formula	symmetry	case	theory	remark	result	measured
Zn2HgSSe2	Cmc21	-	SevenNet-l3i5 (machine-learned potential)	-	formation energy per atom -0.54 eV/atom	-
tetragonal Cu-Pt-Ni compound Cu5PtNi2	No. 139	-	EAM (force field)	-	frequency of the lowest Γ-point optical mode (negative values denote imaginary frequencies) 105.8 cm⁻¹	-
tetragonal Hg4PbS3Te2	No. 139	-	DFT-HSE06	-	density of states within about 0.2 eV of the Fermi energy 0.241 states/eV per atom	-
monoclinic tin niobium oxide Sn2Nb2O7	No. 12	-	DFT-r2SCAN	-	formation energy per atom -2.32 eV/atom	-
InGa3PSb3	Amm2	-	DFT-HSE06	-	theoretical minimum direct energy gap 0.625 eV; optical transition energy (median) 3.865 eV	-
Li2CdSTe	P3m1	-	RPA@r²SCAN	doubtful: it includes the strain energy of another functional's geometry	formation energy per atom -1.05 eV/atom	-
cubic cesium lithium indium chloride Cs2LiInCl6	No. 225	keeping the Cs2LiFeCl6 lattice	TPSS	-	conduction-band effective mass 0.50 m0	-
monoclinic LiAs3O8	No. 12	(001) plane strained biaxially by +1.5%	CHGNet 0.3.0 (machine-learned potential)	-	volume 12.4 Å³ per atom	-
gamma-tellurium dioxide	-	under uniaxial strain of -1% in the [001] direction	DFT-HSE06	-	strong optical absorption onset E_onset at 10 μm⁻¹ 4.676 eV; reflectivity at 589 nm 11.78 %; refractive index n (λ = 589 nm) 2.045; extinction coefficient at 589 nm 0.000; refractive index n (λ = 193 nm) 2.152; extinction coefficient at 193 nm 0.966	unstrained TeO2 (P41212): refractive index 2.26 (at 633 nm)
tetragonal Pd-Cu-Ga compound Pd2CuGa	No. 123	(001) plane strained biaxially by -0.8%	PET-OMat-S (machine-learned potential)	without LO-TO splitting	highest phonon wavenumber at q = 0 (without LO–TO splitting) 218 cm⁻¹	-
tetragonal AuNa2K3O2Te	No. 115	-	DFT-r2SCAN	-	conduction-band effective mass 1.03 m0	-
In2TiCl6	P-3m1	-	rev-vdW-DF2	-	theoretical minimum direct energy gap 1.597 eV	-
hexagonal CuV6TeSe	No. 174	keeping the Ti6CuTeSe lattice	rMS-RPBEl	-	density of states within about 0.2 eV of the Fermi energy 0.988 states/eV per atom	-
trigonal lithium thallium titanium fluoride LiTlTiF6	No. 149	(0001) plane strained biaxially by +1.5%	DFT-r2SCAN	-	volume 15.9 Å³ per atom	-
cubic lithium niobium ruthenium silicide LiNbRuSi	No. 216	-	DFT-PBEsol	-	frequency of the lowest Γ-point optical mode (negative values denote imaginary frequencies) 237.6 cm⁻¹	-
B20 manganese monogermanide	-	tetrahedral spin order	DFT-PBEsol	-	lattice parameter a 4.642 angstrom; ρ 8.470 g/cc; average nearest-neighbour interatomic distance 2.350 angstrom	MnGe (B20 (FeSi type), P213): a = 4.795 Å (X-ray powder diffraction)
rhombohedral Cs-Na-Tl-Bi compound CsNaTlBi	No. 160	-	HSEsol	-	conduction-band effective mass 0.32 m0	-
tetragonal LaBaS2H	No. 129	-	PET-MAD-S 1.6 (machine-learned potential)	-	volume 25.4 Å³ per atom	-
orthorhombic ordered Ge0.6Sn0.4Se0.2Te0.8	No. 44	under biaxial strain of +3% in the (001) plane, other dimensions fixed	DFT-HSE06	-	average nearest-neighbour interatomic distance 2.856 angstrom; shortest Te–X distance (X in the first shell) 2.813 angstrom; d_max from Te to its first coordination shell 3.493 angstrom	-
monoclinic Ag2ScSbS4	No. 10	-	DFT-r2SCAN	-	formation energy per atom -0.80 eV/atom	-
rhombohedral ordered GeS0.5Se0.25Te0.25	No. 160	-	DFT-PBEsol	doubtful: it relaxed to a cell whose proportions differ from the given one's by over 8%	volume 21.5 Å³ per atom	-
rhombohedral aluminum titanium oxide Al4Ti3O12	No. 148	-	DFT-HSE06	-	volume 9.3 Å³ per atom	-
monoclinic ordered In0.5Al0.5Cl3	No. 5	-	r²SCAN+D3(BJ)	-	G_VRH 10.96 GPa; E_VRH 27.81 GPa; Poisson's ratio (Voigt–Reuss–Hill average) 0.269	-
trigonal cesium lead indium chloride CsPbInCl6	No. 149	(0001) plane strained biaxially by +1.5%	DFT-HSE06	-	theoretical minimum direct energy gap 4.909 eV; energy difference ΔE with respect to the unstrained lattice 1.465 meV atom⁻¹; direction-averaged in-plane stress σ_ip (positive for tension) 0.430 GPa	-